Simulation summary

Ag14Sn2Te9 [P-1, no. 2] / r2SCAN+rVV10 / DOS effective mass m_d* of the conduction band: 0.26 m_0 / N_c at 300 K: 3.3e+18 cm^-3 / energy difference between the first and second conduction bands: 0.44 eV / m_h*: 0.64 m_0 / density-of-states mass m_d* for holes: 1.3 m_0 / N_V (300 K): 3.5e+19 cm^-3
Sr2Ag3Sn6 [P-62m] / r2SCAN / ħω_p: 3.34 eV / Fermi-surface rms average of v_F: 5.84 ×10⁵ m/s / ρ_0λ product: 27.5 ×10⁻¹⁶ Ω m² / smallest intraband plasma frequency: 2.91 eV / ħω_p (max): 4.06 eV / figure of merit ρλ along the optimal transport axis: 18.4 ×10⁻¹⁶ Ω m²
Pt2RhSb [P4/mmm, no. 123] / r2SCAN / ħω_p: 2.84 eV / Fermi-surface rms average of v_F: 3.18 ×10⁵ m/s / ρ_0λ product: 20.4 ×10⁻¹⁶ Ω m² / smallest intraband plasma frequency: 2.83 eV / ħω_p (max): 2.84 eV / figure of merit ρλ along the optimal transport axis: 19.5 ×10⁻¹⁶ Ω m²
Sc3AuC2 [P63/mmc, no. 194] / r2SCAN / K_0: 113 GPa